Simulation summary

1. 4H-SiC [P63mc], Rh on Si's site, 4H polytype, charge 0, spin 1/2, on the hexagonal site of Si, about Cs symmetry, nucleus: C with 4 Si at 1.88 to 1.89 Å, 4.77 Å from the atom with the most spin, mean of 2 alike: HSE06 isotropic ¹³C hyperfine coupling constant 11.1 MHz, anisotropic ¹³C HFC A_aniso (A∥ = A_iso + 2A_aniso) 1.38 MHz, ∫(ρ↑ − ρ↓) dV over the atom's Voronoi cell 0.014 electrons, s-orbital spin population in the atom's PAW sphere 0.002 electrons, p-orbital spin population in the atom's PAW sphere 0.007 electrons
2. diamond (C), complex of a substitutional aluminum impurity and a substitutional aluminum impurity, charge +1, spin 1/2, about Cs symmetry, nucleus: C with 4 C at 1.50 to 1.56 Å, 1.5 Å from the atom with the most spin: PBEsol on HSE06 geometries isotropic ¹³C hyperfine coupling constant -7.32 MHz, anisotropic ¹³C HFC A_aniso (A∥ = A_iso + 2A_aniso) 1.69 MHz, ∫(ρ↑ − ρ↓) dV over the atom's Voronoi cell 0.008 electrons